Calculated properties

La2Se3(0001) (R-3c, rhombohedral), 13.0 Å film by r2SCAN -> ionization potential (IP) 6.91 eV
Al4InPSb4(100) (I-4, tetragonal), 14.4 Å film by HSE06 -> ionization potential (IP) 5.30 eV
Bi2O2Se(001) (C2/c, monoclinic), 5.7 Å film by HISS -> ionization potential (IP) 6.96 eV; vs lab value: Bi2O2Se (I4/mmm): ionisation energy 5.1 eV (n-type, valence band level)
SnMg2SiAs4(100) (I-4, tetragonal), 15.0 Å film by LDA -> ionization potential (IP) 4.83 eV
BiSbSe2Te (P2_1/m, monoclinic), atomically thin sheet, 1 layer by TM -> ionization potential (IP) 5.65 eV
LaTiO3 (C2/m), (001) surface, 5.8 Å film by AM05 -> ionization potential (IP) 1.93 eV
wolframite-type TaScO4(110), 3.7 Å film by TASK -> ionization potential (IP) 7.11 eV
PdBa2PH(010) (P2_1/m, monoclinic), 8.8 Å film by r2SCAN -> ionization potential (IP) 2.58 eV